With rev-vdW-DF2, we obtain for adsorbed CH2N → adsorbed CH2 + adsorbed N on η2-CuAl(001) with Al/Cu termination, lattice axes labelled so that b < c < a (remark: a structure isn't fully relaxed) a C-N distance in the transition state (breaking bond) of 2.47 Å, a magnitude of the transition state's imaginary frequency (rigid slab) of 203 cm-1, a net Bader charge on the adsorbate in the transition state of -2.41 e and a zero-point correction to the forward barrier of -0.13 eV.
Calculations on a defect pair of antisite silicon on the nitrogen sublattice and a magnesium substitutional on silicon (Si_N–Mg_Si) in beta-Si3N4 (lowest-energy configuration for each charge state) with HSE06 hybrid DFT (remark: not checked against measurements) yield a change in formation energy at a hydrostatic volume change of -1.5% (charge +3, Fermi level at the valence band top) of 18 meV, a change in formation energy at a hydrostatic volume change of +1.5% (charge +3, Fermi level at the valence band top) of -34 meV, a change in formation energy at -2% biaxial strain in the (001) plane (charge +3, Fermi level at the valence band top) of 360 meV, a change in formation energy at +2% biaxial strain in the (001) plane (charge +3, Fermi level at the valence band top) of -500 meV, a change in formation energy at -1% strain under uniaxial stress along [100] in the most favourable orientation (charge +3, Fermi level at the valence band top) of -39 meV and a change in formation energy at +1% strain under uniaxial stress along [100] in the most favourable orientation (charge +3, Fermi level at the valence band top) of -120 meV.
With r2SCAN meta-GGA, we obtain for a freestanding [100]-oriented nanowire, 0.6 nm in diameter, of ScAl (#221) (Al3Sc2 per period, 5 atoms in total) (remark: not checked against measurements; magnetic here, unlike the bulk, perhaps spuriously) an excess energy over the bulk crystal (0 K, surplus atoms referred to Al metal) of 1.250 eV/atom and an excess energy per nominal surface area (0 K, surplus atoms referred to Al metal) of 1.57 J/m².
With r2SCAN + harmonic transition-state theory, we obtain for oxygen diffusing interstitially in Ta5N6 (#193) (in the direction of most rapid transport, [001]) (remark: not checked against measurements; the real crystal is probably full of vacancies, unlike this ideal one; a lower path may have been missed; most of the impurity would be trapped at vacancies, so a measured diffusivity would be lower) a log10 of the diffusivity in m²/s (100 °C) of -32.7, a log10 of the diffusivity in m²/s (400 °C) of -20.8, a log10 of the diffusivity in m²/s (800 °C) of -15.3, an activation energy of diffusion (Arrhenius slope at 400 °C) of 1.98 eV and a log10 of the diffusion prefactor D0 in m²/s (400 °C) of -6.0.
With r2SCAN meta-GGA, we obtain for an O atom (bonded to 3 In and 1 Zn; 2.97 Å from the defect) at an O vacancy (charge 0; the missing O was bonded to 3 In; nearest metals In at 1.9 Å, In at 1.9 Å, In at 2.3 Å, Zn at 3.5 Å and Zn at 3.5 Å) in amorphous In-Ga-Zn oxide (In:Ga:Zn = 3:1:2) (remark: not checked against measurements; a learned potential made the glass; with the core hole its sign may differ) an initial-state O 1s binding-energy shift (relative to its element's mean in the defect-free film) of 0.15 eV and an initial-state O 1s binding-energy shift (relative to the same atom without the defect) of 0.10 eV.
Calculations on vacancy-mediated migration of niobium in TiB2 (#191) (Ti-site species + V_Ti pair, chemical-potential range cut off by elemental precipitation or spontaneous vacancies, stability against other compounds not imposed) with RPBE on r2SCAN geometries (remark: the same calculation in r2SCAN missed its lab check; may not be converged with the cell's size; diffusion in real samples may be far faster) yield an activation energy of diffusion with equilibrium vacancies (Ti-rich) of 11.73 eV and an activation energy of diffusion with equilibrium vacancies (B-rich) of 8.62 eV.
Calculations on the H-covered 4H-SiC(000-1) face (H:C = 1:1 in the top layer) after 3.1 H per nm² are replaced by Cl (cell area 0.98 nm²) with HSE06//r2SCAN+rVV10 (remark: on the hexagonally stacked one of this polytype's two terraces; r2SCAN+rVV10 missed its lab check on level shifts) yield a shift of the vacuum level from the unmodified surface (against the potential deep in the slab) of 1.29 eV.
Calculations on a defect pair of a hafnium substitutional on aluminum and a gallium substitutional on aluminum (Hf_Al–Ga_Al) in wurtzite AlN (charge 0, spin 1/2, about C1 symmetry, nucleus: Al with 4 N at 1.87 to 1.89 Å, 3.27 Å from the atom with the most spin) with HSE06 hybrid DFT (remark: the isotropic part lacks core polarization) yield a principal ²⁷Al hyperfine value (smallest in size) of 32.1 MHz, a principal ²⁷Al hyperfine value (middle in size) of 32.2 MHz and a principal ²⁷Al hyperfine value (largest in size) of 36.9 MHz.
Calculations on monoclinic (P21/c) HfO2 with Ga on 9.38% of the cation sites and V on 9.38% of the cation sites (stress-free, one quasi-random Hf26Ga3V3O64 cell) with r2SCAN meta-GGA (remark: not checked against measurements) yield a shortest edge of the pseudocubic cell of 5.075 Å, a middle edge of the pseudocubic cell of 5.080 Å and a longest edge of the pseudocubic cell of 5.342 Å.
With harmonic transition-state theory on r2SCAN+rVV10//rev-vdW-DF2, we obtain for the reaction Ti(N(CH3)2)2Cl2* → Ti(N(CH3)2)2Cl* + Cl* on Al-terminated Al3Ti(110) precovered with 7.1 CH3 per nm² (A = 1.4 nm²) (remark: the same calculation in rev-vdW-DF2 missed its lab check on clean surfaces' barriers; the layer has a lower arrangement that the search missed; the layer rearranges into a higher form than its reference, and a lower one may exist; the search may have missed a lower arrangement of the layer; the layer is metastable; any barrier to entering the layer is left out; only an estimate, as no saddle converged; may be too fast, as any rise to the separated fragments isn't counted) a log10 of the reaction probability per collision from the gas (300 °C, if the layer doesn't block it) of -7.5.
With DD-r2SCAN, we obtain for a selenium substitutional on oxygen (Se_O) in cubic In2O3 (overall spin moment 0 μB when the defect charge is +4, 1 μB when it is +3) (remark: it has rearranged away from the named sites; one charge is never the lowest (negative U); the host also self-traps holes; such values missed their lab check) a vertical emission energy if radiative (hole capture at charge +3) of 0.23 eV.
Calculations on initially bare Cu2O(111), after adsorbing 4.8 HCl per nm² (1.24 nm² cell) with HSE06//r2SCAN+rVV10 (remark: a rebuilt layer, which a real surface needn't reach) yield a shift of the vacuum level from the unmodified surface (against the potential deep in the slab) of 1.10 eV.
Calculations on the seventh transition state in the aqueous cleavage of the Si-N bond of Si(NH2)3-N(SiH3)2 (a cluster model of silicon nitride) by HF with H3PO4 (3 further explicit waters, etchant at 1 mol/L, its parts already together, associative path; at this point: Si-O breaks) with B3LYP-D4/C-PCM yield a Si-N distance (bond to the leaving group) of 1.739 Å and a magnitude of the imaginary frequency of 48 cm-1.
Calculations on a Ga atom (bonded to 5 O; to 4 O without the defect; 3.76 Å from the defect) at interstitial H (charge -1; as H on metal; nearest metals Zn at 1.7 Å, In at 1.8 Å, In at 2.6 Å, In at 3.3 Å and Ga at 3.7 Å) in amorphous In-Ga-Zn oxide (In:Ga:Zn = 3:2:1) with r2SCAN meta-GGA (remark: such values missed their lab check; a learned potential made the glass; usually not the lowest form at this charge; the sign means little, as η is near 1) yield a quadrupole coupling C_Q of ⁷¹Ga of -17.6 MHz and a field-gradient asymmetry η of 0.97.
Calculations on NbP (I41md) (NbAs-type structure, in shear on (001) along [110], other stresses relaxed) with DFT (PBEsol) (remark: not checked against measurements) yield an engineering shear strain at the peak stress of 21 %.
With r2SCAN meta-GGA, we obtain for In on Ge's site next to P on Ge's site in diamond-cubic Ge (Fd-3m) (at the measured lattice, charge 0, C3v symmetry) a mean distance from P to 3 Ge neighbours (for the defect's P, 64-site cell, one k-point) of 2.390 Å and a net spin moment of 0 μB.
Calculations on Ta on Hf's site next to Zr on Hf's site in HfO2 (Pca21) (charge 0, spin 1/2, about C1 symmetry, nucleus: Ta with 7 O at 2.02 to 2.26 Å, part of the defect and with the most spin) with PBEsol on HSE06 geometries (remark: transition-metal guests' couplings missed their lab check; much of the isotropic part may be the PAW potential's error; the PAW potential made test molecules' isotropic parts too large; the electron may be partly the host's own; the orbital term is left out, and may be large; the isotropic part lacks core polarization) yield an isotropic ¹⁸¹Ta hyperfine coupling a of -270 MHz.
With DFT (PBEsol), we obtain for an O adatom on Rh(110) (remark: the same calculation in r2SCAN+rVV10 missed its lab check on barriers) a hopping diffusion barrier in the easiest direction of 0.652 eV and a hopping diffusion barrier in the second easiest direction of 0.710 eV.
Calculations on an In atom (with a share of the trapped electrons; neighbours O at 2.11, 2.22, 2.27 and 2.34 Å; nearest metal Zn at 2.57 Å; 1.97 Å from the defect) at an O vacancy with one H 2.0 Å away (charge -1; as H on metal; the missing O was bonded to 3 In and 1 Zn; the metals nearest to the vacant site are Zn at 1.5 Å, In at 2.0 Å, In at 2.3 Å, In at 2.8 Å and In at 3.0 Å) in amorphous In-Zn oxide (In:Zn = 1:1) with r2SCAN ΔSCF (remark: not checked against measurements; a learned potential made the glass; it may ionize in a larger cell; metals trap two of the electrons, and in HSE06 such forms are almost never as stable as charge +1; without the cell's charged background, about 0.2 eV higher per unit of positive charge) yield a core-level In 3d binding-energy shift (relative to its element's mean in the defect-free film) of -0.48 eV.
With HSE06 hybrid DFT, we obtain for a sodium substitutional on molybdenum (Na_Mo) in 2H-MoTe2 (#194) a distance from the Na atom to its nearest neighbour, Te (charge 0) of 2.87 Å, a displacement of the Na atom from the lattice site (charge 0) of 0.17 Å, a distance from the Na atom to its nearest neighbour, Te (charge -1) of 2.85 Å, a displacement of the Na atom from the lattice site (charge -1) of 0.17 Å, a distance from the Na atom to its nearest neighbour, Te (charge -2) of 2.84 Å and a displacement of the Na atom from the lattice site (charge -2) of 0.18 Å.
Calculations on a single In adatom on Si(111), with one Cl on each top Si atom with HSE06//r2SCAN+rVV10 (remark: the same calculation in r2SCAN+rVV10 missed its lab check on barriers; the program warned about an electronic state; may depend on the cell and k-mesh) yield a hopping diffusion barrier in the easiest direction of 0.115 eV.
Calculations on the reaction Si3H8* + I* → SiH3SiH2SiH2* + HI* on Mo/Si-terminated tetragonal MoSi2(110) with r2SCAN+rVV10//rev-vdW-DF2 (remark: not checked against measurements; an adsorbate has partly split; a bond is so stretched that an adsorbate may be little more than its pieces) yield a reaction energy (each species adsorbed separately) of 1.05 eV.
Calculations on an In atom (neighbours O at 2.04, 2.08, 2.08 and 2.18 Å; H at 2.43 Å; nearest metal In at 2.99 Å; 2.21 Å from the defect) at an O vacancy holding one H (charge 0; as H on metal; the missing O was bonded to 3 In; nearest metals In at 2.1 Å, In at 2.1 Å, In at 2.2 Å, In at 3.1 Å and Zn at 3.5 Å) in amorphous In-Zn oxide (In:Zn = 5:1) with r2SCAN meta-GGA (remark: not checked against measurements; a learned potential made the glass; the structure isn't a minimum in HSE06; it may ionize in a larger cell; this method's Ga and In couplings were 30 to 70% too small in two measured radicals; the isotropic part lacks core polarization; this form is never the stable one in HSE06) yield an isotropic ¹¹⁵In hyperfine coupling of 695 MHz, a principal ¹¹⁵In hyperfine value (smallest in size) of 658 MHz, a principal ¹¹⁵In hyperfine value (middle in size) of 663 MHz and a principal ¹¹⁵In hyperfine value (largest in size) of 764 MHz.
Calculations on tetragonal (P42/nmc) HfO2 co-doped with 6.25 at.% Mg and 6.25 at.% Mo (cation basis) (relaxed lattice parameters and positions (zero stress), one Hf28Mg2Mo2O64 SQS, no configurational averaging) with r2SCAN+rVV10 (remark: this method missed its lab check; the tetragonal cell is distorted, and is tetragonal only on average) yield an energy relative to the polar Pca21 phase of 27.7 meV per formula unit.